compound	space group	system	functional	remark	result
In3ScAl2N6	P31m	-2.4% uniaxial strain along [11-20]	AM05	-	harmonic average of the effective mass of holes over crystal directions 0.505 mₑ; E_strained − E_unstrained 4.027 meV/atom; tension-positive uniaxial stress -3.903 GPa
Ga3PAs2	P3m1	-3% uniaxial strain along [1-100]	optB88-vdW	-	harmonic average of the effective mass of holes over crystal directions 0.146 mₑ
ordered Hf0.25Zr0.75S2	P-43m	-	TASK	doubtful	harmonic average of the effective mass of holes over crystal directions 1.174 mₑ
YScTaNbO8	P2	-	r2SCAN	-	harmonic average of the effective mass of holes over crystal directions 2.042 mₑ
SnSSe	Cc	-	GLLB-SC	doubtful	harmonic average of the effective mass of holes over crystal directions 0.679 mₑ
HfSn2SiO8	Pm	-	PBE	-	harmonic average of the effective mass of holes over crystal directions 1.736 mₑ
BaSnF6	R-3	-0.75% biaxial strain in the (0001) plane	mBJ	doubtful	harmonic average of the effective mass of holes over crystal directions 9.335 mₑ
ordered GaP0.4As0.6	R3m	-	PBE+D3(BJ)	-	harmonic average of the effective mass of holes over crystal directions 0.129 mₑ
In2Al8P5Sb5	Cm	+4.5% uniaxial strain along [010]	mBJ	-	harmonic average of the effective mass of holes over crystal directions 0.414 mₑ
CdZnSSe	P3m1	+1.2% uniaxial strain along [0001]	LAK	-	harmonic average of the effective mass of holes over crystal directions 0.429 mₑ
WMoS2Se2	Pm	-1.5% biaxial strain in the (001) plane	r2SCAN	-	harmonic average of the effective mass of holes over crystal directions 0.871 mₑ
YGa5N6	P3m1	-	LDA	-	harmonic average of the effective mass of holes over crystal directions 0.655 mₑ
tetragonal rutile SnO2	-	+3.38% shear strain between [100] and [001]	PBEsol	-	harmonic average of the effective mass of holes over crystal directions 1.386 mₑ; E_strained − E_unstrained 3.885 meV/atom; shear stress τ 3.002 GPa
ordered Cd0.75Zn0.25S	P3m1	-1.2% biaxial strain in the (0001) plane	PBE	-	harmonic average of the effective mass of holes over crystal directions 0.357 mₑ; E_strained − E_unstrained 2.062 meV/atom; avg. in-plane stress (+ = tension) -1.136 GPa
Hf2ZrTiO8	Pmm2	-1% biaxial strain in the (001) plane	PBE	-	harmonic average of the effective mass of holes over crystal directions 2.946 mₑ; E_strained − E_unstrained 1.332 meV/atom; avg. in-plane stress (+ = tension) -1.006 GPa
Sb8Se6Te5S	-	atomically thin sheet, +1% biaxial strain in its plane	PBE	-	harmonic average of the effective mass of holes over crystal directions 0.254 mₑ
HfSiN2O	P2_1	on the lattice of GeSiN2O	PBE	-	harmonic average of the effective mass of holes over crystal directions 1.510 mₑ
AlIn2Ga3N6	Cm	+1.5% uniaxial strain along [100], other dimensions held	LDA	-	harmonic average of the effective mass of holes over crystal directions 0.369 mₑ; E_strained − E_unstrained 2.537 meV/atom; tension-positive uniaxial stress 4.366 GPa
α-Si3N4	-	+1% biaxial strain in the (0001) plane	PBEsol	-	harmonic average of the effective mass of holes over crystal directions 1.326 mₑ
ordered In0.5Al0.5N	Cm	-3% uniaxial strain along [100]	RPBE	-	harmonic average of the effective mass of holes over crystal directions 0.358 mₑ; E_strained − E_unstrained 7.938 meV/atom; tension-positive uniaxial stress -6.189 GPa
CuAu-I Al0.5In0.5As	-	-	PBE	-	harmonic average of the effective mass of holes over crystal directions 0.121 mₑ
SnZnO2	P4mm	-	LDA (VWN)	doubtful	harmonic average of the effective mass of holes over crystal directions 1.003 mₑ
CsInO2	P63/mmc	at 4 GPa	PBE	-	harmonic average of the effective mass of holes over crystal directions 0.867 mₑ
WO2Cl2	Pmc2_1	-1% uniaxial strain along [100]	PBEsol	doubtful	harmonic average of the effective mass of holes over crystal directions 1.696 mₑ
CsGeI2Br	Pmmm	+1% uniaxial strain along [100]	PBEsol	-	harmonic average of the effective mass of holes over crystal directions 0.306 mₑ; E_strained − E_unstrained 0.304 meV/atom; tension-positive uniaxial stress 0.272 GPa
LuNbP2I2	Pm	-	LDA	-	harmonic average of the effective mass of holes over crystal directions 0.895 mₑ
Tl2MgZnH6	Fm-3m	-	PBEsol	doubtful	harmonic average of the effective mass of holes over crystal directions 0.485 mₑ
NaAgI2O6	Pc	-	PBE+rVV10L	doubtful	harmonic average of the effective mass of holes over crystal directions 4.029 mₑ
GeSi2N4	Pm	-2% uniaxial strain along [001]	PBE	-	harmonic average of the effective mass of holes over crystal directions 1.186 mₑ; E_strained − E_unstrained 3.840 meV/atom; tension-positive uniaxial stress -5.033 GPa
MgZnO2	P4/mmm	+2% uniaxial strain along [100], other dimensions held	LDA	doubtful	harmonic average of the effective mass of holes over crystal directions 0.735 mₑ
Tl3AsO3	R3m	-	rSCAN	-	harmonic average of the effective mass of holes over crystal directions 1.029 mₑ
MgSn3Cd2O6	P4mm	at 3 GPa	r2SCAN	doubtful: the gap is so narrow that the bands may be inverted	harmonic average of the effective mass of holes over crystal directions 0.685 mₑ